| compound | space group | case | theory | remark | result |
|---|---|---|---|---|---|
| tetragonal SrS3 | P-421m, no. 113 | (100) surface plane, 16.6-Å-thick slab | hybrid DFT (HSE06) | - | computed band gap Eg 2.39 eV |
| rhombohedral YScSe2 | R3m, no. 160 | (11-20) surface plane, 7.6-Å-thick slab | hybrid DFT (HSE06) | doubtful: it includes the strain energy of another functional's geometry | surface formation energy 0.99 J/m^2 |
| monoclinic MgSn2 | C2/m, no. 12 | (100) surface plane, 9.5-Å-thick slab | DFT (PBEsol) | - | surface formation energy 0.56 J/m^2 |
| LiNi2Si | Fm-3m | (110) surface, 9.7 Å film | DFT (r2SCAN) | - | surface formation energy 1.39 J/m^2 |
| SrCuZn2Ga | Imm2 | - | r²SCAN+D3(BJ)-ATM | - | ΔEf -0.26 eV per atom |
| monoclinic Cs2KCr3Te6 | C2/m, no. 12 | - | PBEsol+DMFT | - | maximum long-time d-shell magnetic moment in the paramagnetic phase 3.478 μB; maximum equal-time d-shell moment 3.665 μB |
| ilmenite-type ZnSiO3 | R-3 | Ni substituting for Zn, 1 in 8 | DFT (PBEsol) | - | substitution energy E_sub 1.84 eV |
| tetragonal ordered HfTa0.5Nb0.5C2 | I4/mmm, no. 139 | substitutional Cl on the C site (next to 4 Hf, 1 Nb and 1 Ta), 1 out of 16 | BLYP | doubtful: it includes the strain energy of another functional's geometry | substitution energy E_sub 2.37 eV |
| 3R-CuAlO2 | - | substitutional Ta on the Cu site, x_Ta = 11.1% | hybrid DFT (HSE06) | - | computed E_gap (HOMO-LUMO) 1.083 eV; cell spin magnetic moment 2 μB; highest spin moment of any atom 0.647 μB |
| rhombohedral In2AuCoSb2 | R-3m, no. 166 | (11-20) surface plane, 8.9-Å-thick slab | r²SCAN+rVV10 | - | mean density of states in a window of roughly ±0.2 eV centred on EF 0.519 states/eV per atom |
| orthorhombic Ti3Mo2Pt | Cmmm, no. 65 | - | MS-PBEl | - | mean density of states in a window of roughly ±0.4 eV centred on EF 0.819 states/eV per atom |
| orthorhombic YCuO3 | Pnma, no. 62 | (100) surface plane, 12.4-Å-thick slab | DFT (r2SCAN) | - | EA 5.61 eV |
| Zr2NiPt | Pmc21 | - | MACE-MPA-0 (machine-learned potential) | - | volume per atom 18.2 Å^3/atom |
| orthorhombic Sr2Ga3 | Cmcm, no. 63 | (001) surface plane, 4.3-Å-thick slab | DFT-LDA | - | mean density of states in a window of roughly ±0.2 eV centred on EF 0.509 states/eV per atom |
| orthorhombic Zr4Pd2Bi3Sb3 | Fmm2, no. 42 | - | DFT (r2SCAN) | - | average distance from Bi to its 5 nearest neighbors 2.936 Å |
| Sc2W2C3 | C2/m | - | HSE12 | - | computed band gap Eg 0.00 eV |